First-principles data

Formula; Case; Method; Remark; Initial-state In 1s binding-energy shift (relative to its element's mean in the defect-free film) [eV]; Initial-state In 1s binding-energy shift (relative to the same atom without the defect) [eV]
amorphous InGaZnO4 of low density (5.53 g/cm³); "In atom (bonded to 5 O; 3.07 Å from the defect) at an O vacancy holding one H (charge -1; as H on metal; the missing O was bonded to 3 In and 1 Ga; nearest metals Ga at 2.0 Å, In at 2.2 Å, In at 2.3 Å, In at 2.7 Å and In at 3.0 Å)"; r2SCAN meta-GGA; "not checked against measurements; a learned potential made the glass; metals trap two of the electrons, and in HSE06 such forms are almost never as stable as charge +1; without the cell's charged background, about 0.2 eV higher per unit of positive charge; with the core hole its sign may differ"; -0.07; 0.15